r²SCAN run on CaCu5Ga7 [Imm2] finished: d_NN(Cu–Ga) = 2.49 Å, closest Cu–Cu contact distance = 2.55 Å, closest Ga–Ga contact distance = 2.59 Å, d_NN(Ca–Ga) = 2.96 Å
r2SCAN+rVV10 run on tin ditelluride (SnTe2) [I4/mmm] finished: plasma energy = 4.54 eV, RMS Fermi velocity = 6.50 ×10⁵ m/s, electrical resistivity times electron MFP = 19.2 ×10⁻¹⁶ Ω m², plasma frequency along the direction where it is lowest = 0.74 eV, maximum plasma frequency = 5.54 eV, ρ × λ (best axis) = 13.0 ×10⁻¹⁶ Ω m²
r²SCAN run on TiPt4Al3 [Pmma] finished: plasma energy = 3.09 eV, RMS Fermi velocity = 3.57 ×10⁵ m/s, electrical resistivity times electron MFP = 20.6 ×10⁻¹⁶ Ω m², plasma frequency along the direction where it is lowest = 2.17 eV, maximum plasma frequency = 3.54 eV, ρ × λ (best axis) = 16.1 ×10⁻¹⁶ Ω m²
r²SCAN run on Ta2Pt9Cu [P4/mmm] finished: ρλ product along the least favorable axis = 24.3 ×10⁻¹⁶ Ω m²
HSE06 run on K4CdO3 [Cc] finished: calculated bandgap energy = 2.41 eV
r2SCAN+rVV10 run on Ag2NpSe3 [P31m] finished: average electron effective mass = 39.00 mₑ
r²SCAN run on Mn2MoSe4 [P1] finished: average Bader volume per Mn atom = 11.1 Å3, average Bader volume per Mo atom = 14.9 Å3, average Bader volume per Se atom = 29.3 Å3
r2SCAN+rVV10 run on K2HgZnAs2 [P-6m2] finished: E_f = -0.49 eV/atom
r²SCAN run on Pd8In2Sb [C2/m] finished: average Bader charge of Pd = -0.27 e, average Bader charge of In = 0.77 e, average Bader charge of Sb = 0.63 e
r²SCAN run on Ba2YScO5 [Cmc2_1] finished: electron occupation of the 2p subshell per oxygen atom = 5.2, occupied O 2p band centre relative to the VBM = -1.26 eV
r²SCAN run on Li4MgCd3 [P-4m2] finished: interband contribution to ε_2 at 3 eV = 16, interband contribution to ε_2 at 5 eV = 2.0
r2SCAN+rVV10 run on RbPH2Cl8 [P-1] finished: average electron effective mass = 3.00 mₑ